Computed values

At the rev-vdW-DF2 level, atomic C on the Si-terminated C49-TiSi2(021) surface (axes a < c < b, 1.2 C atoms/nm², most stable site) (remark: this method missed its lab check on pure metals; the real surface would probably be partly covered by its own adatoms) shows a C adatom binding energy (gas reference: CH$_{4}$ − 2 H$_{2}$, exothermic negative) of 1.29 eV.

According to rev-vdW-DF2, atomic Cl on the Ru(10-11) surface (1.5 Cl atoms/nm², most stable site) (remark: this method missed its lab check on pure metals) has an adsorption energy of Cl referenced to gaseous HCl minus ½ H$_{2}$, negative if exothermic of -1.87 eV.

At the rev-vdW-DF2//r2SCAN+rVV10 level, the reaction Sb2(g) → Sb2* (adsorption of a growth species) on bare InP(111)A-(2×2) (slab model with a 1.80 nm² lateral cell) (remark: not checked against measurements) shows an energy of adsorption (negative when energetically favourable) of -1.89 eV.

At the RPBE-D3(0) on r2SCAN+rVV10 geometries level, single N$_{2}$ molecule + free-standing monolayer h-BN with an 16-atom, four-ring pyrene-shaped pore and 10 rim atoms each terminated by one H (relaxed defect has inequivalent sides, one taken as the top) (remark: r2SCAN+rVV10 missed its lab check on the few such cases measured) shows an upper-side physisorption energy E$_{ads}$, negative for binding of -0.185 eV.

At the HSE06-D3(BJ) on r2SCAN+rVV10 geometries level, one O2 molecule on free-standing monolayer 1H-MoS2 with one Mo vacancy (remark: r2SCAN+rVV10 missed its lab check on the few such cases measured; the molecule can also react with the sheet) shows an E$_{ads}$ (physisorption, negative = bound) of -0.112 eV.

According to rev-vdW-DF2, atomic hydrogen on W(100) (hydrogen coverage of 1.2 nm⁻², most stable position) (remark: this method missed its lab check on pure metals) has an adsorption energy per H atom with respect to H$_{2}$ gas (negative when exothermic) of -0.88 eV.

According to rev-vdW-DF2, an adsorbed C atom on TiSi(210) with mixed Si–Ti termination (axes b < c < a, 1.0 C atoms/nm², most stable site) (remark: this method missed its lab check on pure metals) has a C adatom binding energy (gas reference: CH$_{4}$ − 2 H$_{2}$, exothermic negative) of 2.14 eV.

At the rev-vdW-DF2//r2SCAN+rVV10 level, the reaction GaH(g) → GaH* (adsorption of a growth species) on H-precovered AlN(0001) (fractional H surface coverage 0.75, slab supercell with 1.00 nm² surface area per side) (remark: not checked against measurements) shows an energy of adsorption (negative when energetically favourable) of -2.52 eV.

At the r2SCAN+rVV10 on rescaled rev-vdW-DF2 geometries level, F_ad on PtSi(011) (Si termination) (cell axes with b < a < c, 1.3 F/nm², most stable site) (remark: the same calculation in rev-vdW-DF2 missed its lab check on pure metals) shows an adsorption energy of F referenced to gaseous HF minus ½ H$_{2}$, negative if exothermic of -2.04 eV.

At the rev-vdW-DF2 level, an adsorbed F atom on CoSi$_{2}$(110) with mixed Co–Si termination (fluorine coverage of 1.2 nm⁻², most stable position) (remark: this method missed its lab check on pure metals) shows an adsorption energy of F referenced to gaseous HF minus ½ H$_{2}$, negative if exothermic of -1.20 eV.

At the r2SCAN+rVV10 level, the reaction P2(g) → P2* (adsorption of a growth species) on clean GaAs(110) (1.35 nm² cell) (remark: not checked against measurements) shows an energy of adsorption (negative when energetically favourable) of -1.05 eV.

At the HSE06-D3(BJ)//r2SCAN+rVV10 level, the reaction InCH3(g) → InCH3* (adsorption of a growth species) on clean (2×2)-reconstructed InN(000$\bar{1}$) with indium adatoms (slab model with a 1.30 nm² lateral cell) (remark: not checked against measurements; a bond of the slab itself opens) shows an energy of adsorption (negative when energetically favourable) of -3.76 eV.

At the RPBE-D3(0) on r2SCAN+rVV10 geometries level, one He atom on free-standing monolayer h-BN with a triangular 16-atom hole (ten B and six N) whose 12 rim atoms are replaced by O (relaxed defect has inequivalent sides, one taken as the top) (remark: r2SCAN+rVV10 missed its lab check on the few such cases measured) shows an upper-side physisorption energy E$_{ads}$, negative for binding of -0.026 eV.

According to r2SCAN+rVV10 on rescaled rev-vdW-DF2 geometries, atomic Cl on the Al-terminated NiAl(100) surface (1.5 Cl atoms/nm², most stable site) (remark: the same calculation in rev-vdW-DF2 missed its lab check on pure metals; the clean slab may be magnetic) has an adsorption energy of Cl referenced to gaseous HCl minus ½ H$_{2}$, negative if exothermic of -2.16 eV.

According to rev-vdW-DF2, atomic silicon on Rh(110) (silicon coverage of 1.6 nm⁻², most stable position) (remark: this method missed its lab check on pure metals) has an adsorption energy of Si referenced to solid Si, negative if exothermic of -1.96 eV.